DFT results

SrCuScTe₃ (Cmcm) | HSEsol | calculated energy band gap: 0.83 eV
Cs₃Fe₂O₄ (Immm) | r²SCAN+rVV10 | atomic volume: 23.6 A^3/atom
Zn₃MnO₄ (R3m) | r²SCAN+U+rVV10 | total magnetic moment per atom: 0.00 μB/atom
PdCrCl₆ (C2) | r²SCAN+U | calculated density: 3.19 g/cm³ | decomposition energy ΔEd (compound minus competing phases): 15 meV/atom
CoZrI₅F (P1) | r²SCAN+U | total magnetic moment per atom: 0.00 μB/atom
K₂NaCrAs₂ (Ibam) | DFT (r2SCAN) | formation energy per atom: -0.53 eV atom⁻¹
CaMn₃CoB (P6/mmm) | DFT (r2SCAN) | formation energy per atom: -0.02 eV atom⁻¹
ZrGeF₆ (Fm3̄m) | hybrid DFT (HSE06) | calculated lowest direct bandgap: 6.02 eV | calculated density: 2.98 g/cm³
Ca₂MnAlO₅ (Ima2) | DFT (PBE) | largest local moment: 2.97 μB | magnetization: 0.00 T | energy of the lowest non-ferromagnetic order relative to the ferromagnetic state: -23 meV per magnetic atom
TiF₂ (Fm3̄m) | DFT (r2SCAN) | formation energy per atom: -3.21 eV atom⁻¹
SrCuF₄ (R3̄) | DFT (PBE) | calculated density: 3.70 g/cm³ | E_coh: 4.30 eV atom⁻¹
YCuS₂ (Pnma) | DFT (PBE) | formation energy per atom: -1.40 eV atom⁻¹
rhombohedral CH₃NH₃GeCl₃ | G0W0 from HSE06 | minimum direct energy gap Eg from HSE06-based G₀W₀: 5.05 eV | minimum direct gap minus fundamental gap (G0W0 on HSE06): 0.00 eV
Mg2ScRuO6 (C2) | DFT (r2SCAN) | total magnetic moment per atom: 0.00 μB/atom
ZrCuGe₂ (P4/nmm) | DFT (r2SCAN) | total magnetic moment per atom: 0.00 μB/atom
NaCaFeF₆ (P312) | r²SCAN+U | calculated energy band gap: 4.20 eV